{"formula": "amorphous Si₄₄O₆₆ cell representing SiOₓ at x = 1.5", "case": "reaction Si-Si + H2 → Si-H + H-Si of one molecule with one Si-Si bond, minimum over the sampled bonds of this type", "xc": "r2SCAN on r2SCAN+rVV10 geometries", "remark": "barely checked against measurements; the glass is a bond-switching model; probably about 0.2 eV too low, to judge by coupled cluster on molecules", "transition-state energy relative to the gas-phase molecule and pristine glass [eV]": 1.85}